Computed values

Compound, Symmetry, Method, Result, experiment
Mo2 O9 Sb1 Y1, C2/c, r2SCAN shifted to the HSE06 gap, refractive index in the long-wavelength limit 2.04; optical dielectric constant 4.16; refractive index n (λ = 589 nm) 2.10; long-wavelength Δn 0.034; Δn(589 nm) 0.040; V-number 24, -
FeIn2TiO6, P1, r2SCAN+U shifted to the HSE06 gap, refractive index in the long-wavelength limit 2.19; optical dielectric constant 4.79; refractive index n (λ = 589 nm) 2.31; long-wavelength Δn 0.081; Δn(589 nm) 0.109; photon energy at which the direct absorption coefficient reaches 1 μm⁻¹ 2.34 eV, -
C14H14BrNO3, P-1, r2SCAN+rVV10 shifted to the HSE06 gap, refractive index in the long-wavelength limit 1.83; optical dielectric constant 3.35; refractive index n (λ = 589 nm) 1.92; long-wavelength Δn 0.414; Δn(589 nm) 0.545; V-number 11, -
Na3Cr(BO3)(PO4), P21/m, r2SCAN+U shifted to the HSE06 gap, refractive index in the long-wavelength limit 1.63; optical dielectric constant 2.67; refractive index n (λ = 589 nm) 1.65; long-wavelength Δn 0.089; Δn(589 nm) 0.096; V-number 50, -
Ag1 F3 Zn1, Cmcm, r2SCAN shifted to the HSE06 gap, refractive index in the long-wavelength limit 1.62; optical dielectric constant 2.62; refractive index n (λ = 589 nm) 1.64; long-wavelength Δn 0.008; Δn(589 nm) 0.008; V-number 48, -
Ag2 Ge1 Te3, Cc, r2SCAN+rVV10 shifted to the HSE06 gap, refractive index in the long-wavelength limit 3.87; optical dielectric constant 15.0; refractive index n (λ = 589 nm) 3.04; long-wavelength Δn 0.313; Δn(589 nm) 0.306; photon energy at which the direct absorption coefficient reaches 1 μm⁻¹ 0.51 eV, -
Br5 Cs4 K1, I4/mmm, r2SCAN+rVV10 shifted to the HSE06 gap, refractive index in the long-wavelength limit 1.62; optical dielectric constant 2.62; refractive index n (λ = 589 nm) 1.64; long-wavelength Δn 0.000; Δn(589 nm) 0.000; V-number 38, -
C14H18N3OP, Cmc21, r2SCAN+rVV10 shifted to the HSE06 gap, refractive index in the long-wavelength limit 1.76; optical dielectric constant 3.08; refractive index n (λ = 589 nm) 1.80; long-wavelength Δn 0.220; Δn(589 nm) 0.257; V-number 24, -
CaCu2O2, I41/amd, r2SCAN shifted to the HSE06 gap, refractive index in the long-wavelength limit 2.30; optical dielectric constant 5.31; refractive index n (λ = 589 nm) 2.46; long-wavelength Δn 0.082; Δn(589 nm) 0.136; photon energy at which the direct absorption coefficient reaches 1 μm⁻¹ 2.76 eV, -
Ca2 Mo2 O12 Ra3 Sr1, P-4m2, r2SCAN shifted to the HSE06 gap, refractive index in the long-wavelength limit 2.14; optical dielectric constant 4.59; refractive index n (λ = 589 nm) 2.23; long-wavelength Δn 0.001; Δn(589 nm) 0.001; V-number 18, -
selenium (Se), C2/c, r2SCAN+rVV10 shifted to the HSE06 gap, refractive index in the long-wavelength limit 3.06; optical dielectric constant 9.36; refractive index n (λ = 589 nm) 3.37; long-wavelength Δn 1.000; Δn(589 nm) 1.216; photon energy at which the direct absorption coefficient reaches 1 μm⁻¹ 1.19 eV, "Se (amorphous, glassy): refractive index 2.77 (at 640 nm); Se (trigonal, P3121): size of the birefringence 1.04; Se (α-monoclinic, P21/c): electronic permittivity 6.1"
Br2 Cl2 W1, C2/m, r2SCAN+U+rVV10 shifted to the HSE06 gap, refractive index in the long-wavelength limit 2.25; optical dielectric constant 5.08; refractive index n (λ = 589 nm) 2.58; long-wavelength Δn 0.234; Δn(589 nm) 0.572; photon energy at which the direct absorption coefficient reaches 1 μm⁻¹ 2.22 eV, -
Fr5HF4, I4/m, r2SCAN+rVV10 shifted to the HSE06 gap, refractive index in the long-wavelength limit 1.66; optical dielectric constant 2.76; refractive index n (λ = 589 nm) 1.69; long-wavelength Δn 0.008; Δn(589 nm) 0.011; V-number 38, -
Ba4 C2 Cu1 Na1 O10, I-42m, r2SCAN shifted to the HSE06 gap, refractive index in the long-wavelength limit 1.84; optical dielectric constant 3.40; refractive index n (λ = 589 nm) 1.89; long-wavelength Δn 0.075; Δn(589 nm) 0.106; V-number 25, -
Cs1 O4 Rb1 U1, I4mm, r2SCAN shifted to the HSE06 gap, refractive index in the long-wavelength limit 1.87; optical dielectric constant 3.49; refractive index n (λ = 589 nm) 1.91; long-wavelength Δn 0.021; Δn(589 nm) 0.005; V-number 28, -
Ba1 Mn1 S3 Sr1, Cmcm, r2SCAN+rVV10 shifted to the HSE06 gap, refractive index in the long-wavelength limit 2.17; optical dielectric constant 4.71; refractive index n (λ = 589 nm) 2.27; long-wavelength Δn 0.056; Δn(589 nm) 0.076; V-number 14, -
C18H16ClN3O2, P-1, r2SCAN+rVV10 shifted to the HSE06 gap, refractive index in the long-wavelength limit 1.78; optical dielectric constant 3.16; refractive index n (λ = 589 nm) 1.83; long-wavelength Δn 0.270; Δn(589 nm) 0.316; V-number 20, -
Ba2 F8 Rb1 V1, P2/m, r2SCAN+U shifted to the HSE06 gap, refractive index in the long-wavelength limit 1.49; optical dielectric constant 2.23; refractive index n (λ = 589 nm) 1.50; long-wavelength Δn 0.035; Δn(589 nm) 0.036; V-number 82, -
At1 Br5 Zr2, Amm2, r2SCAN shifted to the HSE06 gap+SOC, refractive index in the long-wavelength limit 2.91; optical dielectric constant 8.49; refractive index n (λ = 589 nm) 1.66; long-wavelength Δn 1.997; Δn(589 nm) 1.212; photon energy at which the direct absorption coefficient reaches 1 μm⁻¹ 1.02 eV, -
As1 Te1, C2, r2SCAN+rVV10 shifted to the HSE06 gap, refractive index in the long-wavelength limit 3.70; optical dielectric constant 13.7; refractive index n (λ = 589 nm) 4.80; long-wavelength Δn 1.386; Δn(589 nm) 2.585; photon energy at which the direct absorption coefficient reaches 1 μm⁻¹ 1.42 eV, -
Cl1 O2 Ra1 Sb1, Cmcm, r2SCAN shifted to the HSE06 gap, refractive index in the long-wavelength limit 1.93; optical dielectric constant 3.73; refractive index n (λ = 589 nm) 1.98; long-wavelength Δn 0.113; Δn(589 nm) 0.122; V-number 30, -
Ga4 O9 Sr3, P-1, r2SCAN shifted to the HSE06 gap, refractive index in the long-wavelength limit 1.73; optical dielectric constant 3.01; refractive index n (λ = 589 nm) 1.76; long-wavelength Δn 0.017; Δn(589 nm) 0.017; V-number 42, -
As3 Ca2 Cl1 O12 Pb3, P6_3/m, r2SCAN shifted to the HSE06 gap+SOC, refractive index in the long-wavelength limit 1.99; optical dielectric constant 3.95; refractive index n (λ = 589 nm) 2.04; long-wavelength Δn 0.020; Δn(589 nm) 0.024; V-number 26, "refractive index 2.03 (hedyphane, single crystal, at 589 nm, in the basal plane, natural Sr-bearing sample), size of the birefringence 0.01 (hedyphane, single crystal, at 589 nm)"
Ag2 Mg1 S1 Se3 Si1, Cm, r2SCAN shifted to the HSE06 gap, refractive index in the long-wavelength limit 2.41; optical dielectric constant 5.83; refractive index n (λ = 589 nm) 2.64; long-wavelength Δn 0.126; Δn(589 nm) 0.114; photon energy at which the direct absorption coefficient reaches 1 μm⁻¹ 2.09 eV, -
F3 O3 V2, P1, r2SCAN+U shifted to the HSE06 gap, refractive index in the long-wavelength limit 2.08; optical dielectric constant 4.31; refractive index n (λ = 589 nm) 2.21; long-wavelength Δn 0.408; Δn(589 nm) 0.492; V-number 8.5, -
Ba2 Ca1 F12 Mg3, R-3m, r2SCAN shifted to the HSE06 gap, refractive index in the long-wavelength limit 1.47; optical dielectric constant 2.15; refractive index n (λ = 589 nm) 1.47; long-wavelength Δn 0.006; Δn(589 nm) 0.006; V-number 96, -
B4 O8 Th1, C2/c, r2SCAN shifted to the HSE06 gap, refractive index in the long-wavelength limit 1.81; optical dielectric constant 3.29; refractive index n (λ = 589 nm) 1.83; long-wavelength Δn 0.020; Δn(589 nm) 0.021; V-number 76, -
Br3 Fe2 O1, C2/m, r2SCAN+U+rVV10 shifted to the HSE06 gap, refractive index in the long-wavelength limit 2.23; optical dielectric constant 4.98; refractive index n (λ = 589 nm) 2.48; long-wavelength Δn 0.115; Δn(589 nm) 0.393; photon energy at which the direct absorption coefficient reaches 1 μm⁻¹ 1.73 eV, -
Cr3 O13 P3 Sr1, P2_1/m, r2SCAN+U shifted to the HSE06 gap, refractive index in the long-wavelength limit 1.78; optical dielectric constant 3.17; refractive index n (λ = 589 nm) 1.81; long-wavelength Δn 0.028; Δn(589 nm) 0.035; V-number 31, -
C15H12Br2N2O3, Cc, r2SCAN+rVV10 shifted to the HSE06 gap, refractive index in the long-wavelength limit 1.89; optical dielectric constant 3.58; refractive index n (λ = 589 nm) 1.99; long-wavelength Δn 0.518; Δn(589 nm) 0.653; V-number 9.7, -
N3 Ta1 Zr1, Pnma, r2SCAN shifted to the HSE06 gap, refractive index in the long-wavelength limit 3.66; optical dielectric constant 13.4; refractive index n (λ = 589 nm) 3.75; long-wavelength Δn 0.202; Δn(589 nm) 0.984; photon energy at which the direct absorption coefficient reaches 1 μm⁻¹ 0.62 eV, -
Cr2 Mo1 O6 Y1, R3, r2SCAN+U shifted to the HSE06 gap, refractive index in the long-wavelength limit 2.22; optical dielectric constant 4.93; refractive index n (λ = 589 nm) 2.30; long-wavelength Δn 0.019; Δn(589 nm) 0.017; photon energy at which the direct absorption coefficient reaches 1 μm⁻¹ 3.58 eV, -